Simulation summary

AM05+U gives a Mn-on-Ga substitution (site 1 of 2) in hexagonal Ga2S3 (substitution level 1/12) a net magnetic moment of the simulation cell (spin only) of 3.995 μB and a maximum site-projected spin moment of 4.486 μB. SOGGA11 gives a neutral S vacancy in FeBaS2O8 (space group P-3) (supercell size: 36 atoms) a net magnetic moment of the simulation cell (spin only) of 12 μB and a maximum site-projected spin moment of 3.067 μB. DFT (PBEsol) gives a neutral F vacancy in CuAgF6 (space group P312) (supercell size: 24 atoms) (remark: doubtful: the moment doesn't fit the electron count, so bands are partly filled on this k-mesh) a net magnetic moment of the simulation cell (spin only) of 0.680 μB and a maximum site-projected spin moment of 0.606 μB. DFT (PBEsol) gives a neutral N self-interstitial in GaSc5Y2N8 (space group C222) (supercell size: 32 atoms) a net magnetic moment of the simulation cell (spin only) of 0.995 μB. GAM predicts that a neutral H interstitial in K2IrF6 (space group P-3m1) (27-atom cell) has a net magnetic moment of the simulation cell (spin only) of 2 μB and a maximum site-projected spin moment of 0.614 μB. r2SCAN+rVV10 predicts that Li substituting for Mo in 2H-MoS2 (space group P63/mmc) (1 in 8) (remark: doubtful: the moment doesn't fit the electron count, so bands are partly filled on this k-mesh) has a net magnetic moment of the simulation cell (spin only) of 2.188 μB and a maximum site-projected spin moment of 0.309 μB. DFT (r2SCAN) gives a Co-on-Be substitution in B3 BeTe (substitution level 1/16) a net magnetic moment of the simulation cell (spin only) of 3 μB and a maximum site-projected spin moment of 2.332 μB. DFT (PBEsol) predicts that a Ge-on-N substitution (site 2 of 2) in α-Mg3N2 (substitution level 1/16) has a net magnetic moment of the simulation cell (spin only) of 1 μB and a maximum site-projected spin moment of 0.234 μB. r2SCAN+D3(BJ) gives a vanadium-on-Se substitution in GaAgSe2O8 (space group C2/m) (substitution level 1/8) a net magnetic moment of the simulation cell (spin only) of 1 μB and a maximum site-projected spin moment of 0.224 μB. DFT (r2SCAN) gives a neutral Li interstitial in MnCu2SiSe4 (space group I-42m) (supercell size: 32 atoms) a net magnetic moment of the simulation cell (spin only) of 19.07 μB and a maximum site-projected spin moment of 4.340 μB. MS0 predicts that Pd substituting for Co in Mn2CoAl (space group F-43m) (1 in 8) (remark: doubtful: the run may have ended in a false, metastable or unconverged electronic or spin state) has a net magnetic moment of the simulation cell (spin only) of 65 μB and a maximum site-projected spin moment of 3.635 μB. DFT (r2SCAN) predicts that a S-on-Br substitution (5-fold site) in HfRb2ClBr5 (space group I4mm) (substitution level 1/20) has a net magnetic moment of the simulation cell (spin only) of 1 μB and a maximum site-projected spin moment of 0.585 μB. DFT (r2SCAN) gives a Ru-on-Mg substitution in VMgO3 (space group Cmcm) (substitution level 1/6) a net magnetic moment of the simulation cell (spin only) of 6 μB and a maximum site-projected spin moment of 0.855 μB. vdW-DF-cx predicts that Cu substituting for Zn (site 2 of 2) in ScZn2BiO6 (space group R3) (1 in 8) has a net magnetic moment of the simulation cell (spin only) of 1 μB and a maximum site-projected spin moment of 0.583 μB. BEEF-vdW gives a neutral Mg vacancy in MgY2O4 (space group Imma) (28-atom cell) a net magnetic moment of the simulation cell (spin only) of 2 μB and a maximum site-projected spin moment of 0.386 μB. TASK predicts that a neutral Rh vacancy in RhLiRb2H6 (space group P-3m1) (supercell size: 60 atoms) has a net magnetic moment of the simulation cell (spin only) of 2.993 μB and a maximum site-projected spin moment of 0.200 μB.